Computed values

DFT-r2SCAN predicts that Zn3Ga2Se6 (No. 146) has a largest linear electro-optic coefficient of 3.97 pm/V, a largest EO figure of merit n³r of 67.2 pm/V and a highest n³r normalized by the relative permittivity in the field direction of 6.54 pm/V.

DFT-r2SCAN predicts that Na5Y4Si4O16F (No. 82) has a largest linear electro-optic coefficient of 0.34 pm/V, a largest EO figure of merit n³r of 1.74 pm/V and a highest n³r normalized by the relative permittivity in the field direction of 0.14 pm/V.

DFT-r2SCAN gives Li2SrGeS4 (I-42m) a largest linear electro-optic coefficient of 1.78 pm/V, a largest EO figure of merit n³r of 17.2 pm/V and a highest n³r normalized by the relative permittivity in the field direction of 1.86 pm/V.

r2SCAN and r2SCAN+rVV10 predicts that Al5Sb3Te3 (No. 25) has a largest linear electro-optic coefficient of 3.03 pm/V, a largest EO figure of merit n³r of 74.9 pm/V and a highest n³r normalized by the relative permittivity in the field direction of 7.14 pm/V.

r2SCAN and r2SCAN+rVV10 gives TiP2S6 (No. 146) a largest linear electro-optic coefficient of 5.59 pm/V, a largest EO figure of merit n³r of 140 pm/V and a highest n³r normalized by the relative permittivity in the field direction of 9.63 pm/V.

r2SCAN and r2SCAN+rVV10 predicts that AgCN (silver cyanide) (No. 160) has a largest linear electro-optic coefficient of 1.88 pm/V, a largest EO figure of merit n³r of 12.2 pm/V and a highest n³r normalized by the relative permittivity in the field direction of 1.79 pm/V.

DFT-r2SCAN gives YWN3 (R3c) a largest linear electro-optic coefficient of 16.7 pm/V, a largest EO figure of merit n³r of 547 pm/V and a highest n³r normalized by the relative permittivity in the field direction of 15.2 pm/V.

DFT-r2SCAN gives BaSrCu2S2F2 (No. 99) a largest linear electro-optic coefficient of 1.72 pm/V, a largest EO figure of merit n³r of 22.2 pm/V and a highest n³r normalized by the relative permittivity in the field direction of 1.92 pm/V.

DFT-r2SCAN predicts that Al2SiSe (No. 122) has a largest linear electro-optic coefficient of 2.21 pm/V, a largest EO figure of merit n³r of 58.7 pm/V and a highest n³r normalized by the relative permittivity in the field direction of 4.97 pm/V.

r2SCAN and r2SCAN+rVV10 gives Ge(BF4)2 (No. 5) a largest linear electro-optic coefficient of 10.7 pm/V, a largest EO figure of merit n³r of 35.1 pm/V and a highest n³r normalized by the relative permittivity in the field direction of 2.94 pm/V.

DFT-r2SCAN gives LaAg2BiO2S2 (No. 99) a largest linear electro-optic coefficient of 54.1 pm/V, a largest EO figure of merit n³r of 1159 pm/V and a highest n³r normalized by the relative permittivity in the field direction of 13.6 pm/V.

DFT-r2SCAN gives ZnAlAsSe (No. 160) a largest linear electro-optic coefficient of 2.24 pm/V, a largest EO figure of merit n³r of 43.9 pm/V and a highest n³r normalized by the relative permittivity in the field direction of 4.41 pm/V.

r2SCAN and r2SCAN+rVV10 predicts that Ag2InAlTe4 (No. 82) has a largest linear electro-optic coefficient of 7.10 pm/V, a largest EO figure of merit n³r of 178 pm/V and a highest n³r normalized by the relative permittivity in the field direction of 16.6 pm/V.

DFT-r2SCAN predicts that La3CuGeS7 (No. 173) has a largest linear electro-optic coefficient of 0.77 pm/V, a largest EO figure of merit n³r of 13.2 pm/V and a highest n³r normalized by the relative permittivity in the field direction of 0.85 pm/V.

DFT-r2SCAN gives Ag2CdGeS4 (No. 33) a largest linear electro-optic coefficient of 4.11 pm/V, a largest EO figure of merit n³r of 66.9 pm/V and a highest n³r normalized by the relative permittivity in the field direction of 7.12 pm/V.

DFT-r2SCAN predicts that CaBi2TiO6 (No. 146) has a largest linear electro-optic coefficient of 13.5 pm/V, a largest EO figure of merit n³r of 174 pm/V and a highest n³r normalized by the relative permittivity in the field direction of 6.63 pm/V.